First-principles data

Q: What does DFT (PBEsol) give for MnCo [Pm-3m] (+3% uniaxial strain along [001])?
A: The D_calc is 8.449 g/cm³, the ⟨dNN⟩ is 2.441 angstrom, the shortest Co–neighbor distance in the first coordination shell is 2.441 angstrom, the d_max from Co to its first coordination shell is 2.441 angstrom and the mean lateral strain ε_lat is -0.978 %.

Q: What does MACE-MPA-0 (machine-learned potential) give for Ni6ZnPb [P-6m2]?
A: The stiffness matrix element C44 is 53.02 GPa, the Hill-averaged Poisson ratio is 0.335, the aggregate compressional wave velocity VP is 4.675 km s⁻¹, the transverse wave speed cT in a polycrystalline solid is 2.328 km s⁻¹ and the Debye temperature from elastic constants is 333.4 K.

Task: estimate the WC result for HfPd₈ [I4/mmm] (+1% uniaxial strain along [001]).
Answer: calculated band-gap energy 0.00 eV

Task: estimate the HSE06 hybrid DFT result for Yb₄Sb₂O [I4/mmm] (on the lattice of Yb4As2O).
Answer: energy at which optical absorption first reaches 10 per micrometre 2.183 eV, optical reflectance for 589 nm light 29.66 %, index of refraction n for 589 nm light 3.338, extinction coefficient at 589 nm 0.407, index of refraction n for 193 nm light 1.904 and extinction coefficient at 193 nm 1.776

Task: estimate the DFT-LDA result for AlB₄P₃As₂ [R3m] (remark: doubtful: it includes the strain energy of another functional's geometry).
Answer: ΔHf -0.17 eV per atom

Q: What does DFT (PBEsol) give for Cr₃Fe₅ [Cmmm] (-2% biaxial strain in the (001) plane) (remark: doubtful)?
A: The N(E) within ~0.2 eV of EF is 1.112 states/eV per atom, the spin polarization near the Fermi level is -20.72 %, the max. atomic spin moment ms is 0.814 μB, the E(ε) − E(0) is 9.088 meV atom⁻¹ and the ⟨σ∥⟩ (tension positive) is -7.073 GPa.

Task: estimate the r²SCAN0 result for C₁₈H₁₂P₄ [P-1].
Answer: calculated band-gap energy 2.12 eV

Q: What does rev-vdW-DF2 give for GaAs₅Se₆Te₃ [P3m1] (-1.5% biaxial strain in the (0001) plane)?
A: The V/N is 24.2 Å^3/atom.